Compound	Case	Functional	Remark	Overall reaction energy per atom removed [eV]
(10$\bar{1}$4) NiCl$_{2}$ with one additional NiCl$_{2}$ unit	reaction Ni* + 2 Cl* + Hacac(g) → NiCl(acac)(g) + HCl(g) at the added Ni atom (originally bonded to 4 Cl), 1.44 nm² surface cell	rev-vdW-DF2//r2SCAN+rVV10	r2SCAN+rVV10 missed its lab check on which materials etch	0.91
fluorine-passivated α-Al$_{2}$O$_{3}$(0001) with 10.2 fluorine atoms per nm²	reaction Al* + 3 F* + 2 H2(g) → Al vacancy + AlH2F(g) + 2 HF(g) at a top Al atom (originally bonded to 3 F and 3 O), reconstructed surface, 1.37 nm² cell	HSE06-D3(BJ)//r2SCAN+rVV10	r2SCAN+rVV10 missed its lab check on which materials etch; the starting site has a lower form; the surface has many rebuilt forms, and lower ones may exist	7.65